DFT results

Sr₃Pt₂Sn₄ (C2/m) | r2SCAN | wavelength (dip in reflectance) 580 nm | reflectance (dip in reflectance) 43 %
Sr₄CuGa₃ (Pmm2) | r2SCAN | wavelength (dip in reflectance) 500 nm | reflectance (dip in reflectance) 42 %
In₁₂GaBi₃ (P4/mmm) | r2SCAN | wavelength (dip in reflectance) 580 nm | reflectance (dip in reflectance) 79 %
NiBi₃ (Im-3) | r2SCAN+rVV10 | wavelength (dip in reflectance) 410 nm | reflectance (dip in reflectance) 55 %
Y4AsS3 (Pm-3m) | r2SCAN | wavelength (dip in reflectance) 480 nm | reflectance (dip in reflectance) 9 %
marcasite-type CuSe₂ | r2SCAN | wavelength (dip in reflectance) 660 nm | reflectance (dip in reflectance) 27 %
BaPdSb (P-6m2) | r2SCAN+rVV10 | wavelength (dip in reflectance) 410 nm | reflectance (dip in reflectance) 18 %
BaIn (Pmma) | r2SCAN | wavelength (dip in reflectance) 720 nm | reflectance (dip in reflectance) 48 %
KHf₂Te₄ (C2/m) | r2SCAN+rVV10 | wavelength (dip in reflectance) 470 nm | reflectance (dip in reflectance) 17 %
Zr₄In₂N (I4₁/amd) | r2SCAN | wavelength (dip in reflectance) 450 nm | reflectance (dip in reflectance) 49 %
Ti5RuPd4 (P4/mmm) | r2SCAN | wavelength (dip in reflectance) 420 nm | reflectance (dip in reflectance) 43 %
PrCu₄Al₈ (I4/mmm) | r2SCAN | wavelength (dip in reflectance) 600 nm | reflectance (dip in reflectance) 62 %